Simulation summary

Formula, Functional, Remark, Result
Σ27 (115)[1-10] symmetric tilt grain boundary in fluorite CoSi2, r2SCAN, not checked against measurements, grain boundary energy 1.017 J/m^2; Vxs/A 0.32 Å
Σ59 (7-13)[11-2] symmetric tilt grain boundary in diamond-cubic Ge, PBEsol, not checked against measurements, grain boundary energy 0.542 J/m^2
Σ97 (978)[11-2] symmetric tilt grain boundary in bcc Mo, PBEsol, the same calculation in r2SCAN missed its lab check, grain boundary energy 2.073 J/m^2
"asymmetric 25.3° tilt grain boundary about [0001], (1 -1 0 0)/(7 -4 -3 0) in hcp Ru", RPBE, not checked against measurements, grain boundary energy 1.88 J/m^2
the (20-21) twin boundary in WC-type MoP, PBEsol, not checked against measurements, grain boundary energy 1.544 J/m^2
the Σ5 (001) twist grain boundary in CsCl-type IrAl, PBEsol, not checked against measurements; a lower structure may exist, grain boundary energy 1.554 J/m^2
Σ67 (337)[11̄0] symmetrical tilt boundary in face-centered cubic aluminum, RPBE, the same calculation in r2SCAN missed its lab check; a lower structure may exist; may depend on the cell's size, grain boundary energy 0.347 J/m^2
the Σ3 (7 7 -11)/(-5 -5 13)[1-10] asymmetric tilt grain boundary in fcc Cu, PBEsol, the same calculation in r2SCAN missed its lab check; a lower structure may exist, grain boundary energy 0.672 J/m^2
the Σ29 (520)[001] symmetric tilt grain boundary in CsCl-type RuAl, RPBE, not checked against measurements; a lower structure may exist, grain boundary energy 1.294 J/m^2
asymmetrical (0 0 1)/(7̄ 7 2) tilt grain boundary formed by a 78.6° relative rotation around [110] in the CsCl-type phase of NiAl, RPBE, not checked against measurements, grain boundary energy 0.96 J/m^2
Σ37 (43-70) twin boundary in WC-type TaN, PBEsol, not checked against measurements, grain boundary energy 2.179 J/m^2
the Σ49 (9-14)[11-2] symmetric tilt grain boundary in bcc Ta, r2SCAN, this method missed its lab check; may include another fault beside the boundary; may depend on the cell's size, grain boundary energy 1.377 J/m^2; Vxs/A 0.17 Å
asymmetric 54.0° grain boundary (-2 -11 8)/(-4 -1 2) (Σ63) in fcc Rh, RPBE, not checked against measurements, grain boundary energy 1.45 J/m^2
the Σ21 (4-21)[11-2] symmetric tilt grain boundary in CsCl-type RhAl, RPBE, not checked against measurements, grain boundary energy 1.442 J/m^2
the Σ15 (5-12)[11-2] symmetric tilt grain boundary in bcc W, r2SCAN, this method missed its lab check, grain boundary energy 2.817 J/m^2; Vxs/A 0.34 Å
(303̄4) twin–matrix interface in WC-type WC, PBEsol, not checked against measurements; a lower structure may exist, grain boundary energy 3.486 J/m^2